## Ba2Ni2In3 [C2/m]
DFT (r2SCAN) results
reflectance at 450 nm: 46 %
reflectance at 550 nm: 53 %
reflectance at 633 nm: 52 %
reflectance at 650 nm: 51 %

## Ir5Pt [P4/mmm]
DFT (r2SCAN) results
E_f: 0.03 eV per atom

## Ni4Be3Si [R-3m]
DFT (r2SCAN) results
reflectance at 450 nm: 45 %
reflectance at 550 nm: 53 %
reflectance at 633 nm: 56 %
reflectance at 650 nm: 57 %

## ScAlB3 [Cmcm]
DFT (r2SCAN) results
main component Vzz of the EFG tensor at Sc: -1.29 ×10²¹ V/m²
quadrupole asymmetry parameter for scandium: 0.23
magnitude of the Sc quadrupole coupling constant: 6.84 MHz
highest pure quadrupole resonance frequency of scandium: 1.46 MHz
main component Vzz of the EFG tensor at Al: -3.18 ×10²¹ V/m²
quadrupole asymmetry parameter for aluminum: 0.12

## C20H10F2N2O2 [P-1]
hybrid DFT (HSE06) results
theoretical E_gap: 3.75 eV

## Ir2ZnIn2 [C2/c]
DFT (r2SCAN) results
D(EF) with spin-orbit interaction: 0.40 per eV per atom

## ZnAs2 [P43212]
hybrid DFT (HSE06) results
theoretical E_gap: 1.73 eV
experiment: ZnAs2 (P21/c): band gap 0.9 eV (298 K)

## Cu2PdSiTe4 [I-42m]
r2SCAN+rVV10 results
unscreened Drude ħω_p: 2.98 eV
lowest-energy plasmon: 15.23 eV
fraction of incident sunlight absorbed by an opaque specimen: 60 %
T_vis of a 10 nm film: 61 %
width of the hyperbolic frequency range: 0.00 eV
average interband ε₂ between 800 and 2500 nm: 16

## NaBaP3O9·3H2O [P-1]
DFT (r2SCAN) results
E_f: -2.00 eV per atom

## Ra2MnMoO6 [Fm-3m]
hybrid DFT (HSE06) results
maximum absolute site-projected moment within Mn spheres: 4.29 Bohr magnetons

## La2Ti2O5Se2 [C2/m]
DFT (r2SCAN) results
E_f: -3.10 eV per atom

## NiAuSn6 [R-3]
DFT (r2SCAN) results
width of the hyperbolic frequency range: 0.00 eV
average interband ε₂ between 800 and 2500 nm: 96

## Cs4IrO4 [C2/m]
DFT (r2SCAN) results
hole effective mass mh* at 5° from [001]: 40 mₑ

## FeTiO3 [Cmcm]
r2SCAN+U results
number of electrons in occupied 3d states per Fe atom: 6.2
occupied Fe 3d band centre relative to the VBM: -3.41 eV
number of electrons in occupied 3d states per Ti atom: 2.0
occupied Ti 3d band centre relative to the VBM: -4.63 eV
number of electrons in occupied 2p states per O atom: 5.0
occupied O 2p band centre relative to the VBM: -4.14 eV

## BaMn2Ga9 [P6/mmm]
DFT (r2SCAN) results
Ba 5d PDOS at EF (states/eV/Ba atom): 0.19
Mn 3d PDOS at EF (states/eV/Mn atom): 0.96
Ga 4s PDOS at EF (states/eV/Ga atom): 0.046
Ga 4p PDOS at EF (states/eV/Ga atom): 0.26

## CaSc4Ag5 [P4/mmm]
DFT (r2SCAN) results
E_f: -0.26 eV per atom

## InTiSe2 [R-3m]
DFT (r2SCAN) results
magnitude of the Ti quadrupole coupling constant: 14.2 MHz
highest pure quadrupole resonance frequency of titanium: 3.05 MHz
main component Vzz of the EFG tensor at Se: 3.68 ×10²¹ V/m²
quadrupole asymmetry parameter for selenium: 0.00

## Zn2NiSeO6 [C2/c]
r2SCAN+U results
opposite-spin valence band edge below the VBM: 0.57 eV
onset of opposite-spin states above the bottom of the conduction band: 0.07 eV

## ZrNbAs [Pnma]
DFT (r2SCAN) results
unscreened Drude ħω_p: 3.16 eV
smallest principal value of unscreened ħω_p: 2.80 eV
lowest-energy plasmon: 19.64 eV
fraction of incident sunlight absorbed by an opaque specimen: 44 %
T_vis of a 10 nm film: 21 %
width of the hyperbolic frequency range: 0.00 eV

## CaMn2Sb2 [P-3m1]
r2SCAN+rVV10 shifted to the HSE06 gap results
n(E ⊥ c) at 589 nm: 3.76
refractive index for 589 nm light polarised parallel to the c-axis: 4.10

## Co3RhSe8 [C2/m]
r2SCAN+rVV10 results
nearest-neighbour bond length d(Co–Se): 2.36 Å
nearest-neighbour bond length d(Rh–Se): 2.45 Å

## BaSrHg2Pb2 [P3m1]
DFT (r2SCAN) results
nearest-neighbour bond length d(Hg–Pb): 3.01 Å
nearest-neighbour bond length d(Sr–Hg): 3.35 Å
nearest-neighbour bond length d(Ba–Pb): 3.51 Å

## PuIrSn [P-62m]
DFT (r2SCAN) results
average volume of plutonium atoms by Bader partitioning: 20.2 Å³
average volume of iridium atoms by Bader partitioning: 24.1 Å³
average volume of tin atoms by Bader partitioning: 20.1 Å³

## YSc5Pd6 [Cmmm]
DFT (r2SCAN) results
average QTAIM charge of Y: 1.65 e
average QTAIM charge of Sc: 1.59 e
average QTAIM charge of Pd: -1.60 e